## the second transition state in the aqueous cleavage of the Si-O bond of SiF2-O in the ring SiF2O(SiH2O)2 (a cluster model of strained SiO2) by OH⁻, 3 further explicit waters, etchant at 1 mol/L, associative path; at this point: Si-O breaks
ωB97M-V/SMD//B3LYP-D4 results
Si-O Wiberg bond order (bond to the leaving group): 0.19
intrinsic atomic orbital charge on the central Si: 2.00 e
intrinsic atomic orbital charge on the leaving O: -1.04 e